First-principles data

Within DFT (PBEsol), a (100)-oriented surface of Ga$_{3}$AsSb$_{2}$ in I$\bar{4}$m2, No. 119 (d$_{slab}$ = 6.3 Å) (remark: doubtful) is found to have a work function of 4.64 eV.

Within DFT (PBE), a (110)-oriented surface of RhPt in P4/mmm, No. 123 (d$_{slab}$ = 11.6 Å) is found to have a work function of 5.44 eV.

Within DFT (PBE), a (11$\bar{2}$0)-oriented surface of PtCoO$_{2}$ delafossite (d$_{slab}$ = 7.1 Å) is found to have a work function of 4.63 eV.

Within vdW-DF-cx, a (111)-oriented surface of PdCd$_{3}$ in Pm$\bar{3}$m, No. 221 (d$_{slab}$ = 9.6 Å) is found to have a work function of 4.30 eV.

A (001)-oriented surface of Pd$_{2}$Ga in Pnma, No. 62 (d$_{slab}$ = 11.7 Å) was studied in DFT (PBEsol), where its work function equals 4.58 eV.

Within PW91, the (110) surface of rock-salt TiN in Fm-3m (7.4 Å film) is found to have a work function of 2.77 eV. Measurements on TiN (Fm-3m) find a work function of 3.74 eV (approximate value).

Within DFT (r2SCAN), a (010)-oriented surface of W$_{3}$Mo$_{2}$ in Fmmm, No. 69 (d$_{slab}$ = 4.5 Å) is found to have a work function of 4.60 eV.

A (100)-oriented surface of rutile tungsten dioxide in P4$_{2}$/mnm, No. 136 (d$_{slab}$ = 5.0 Å) was studied in DFT (r2SCAN), where its work function equals 6.26 eV. Measurements on WO2 (P21/c) find a work function of 4.95 eV.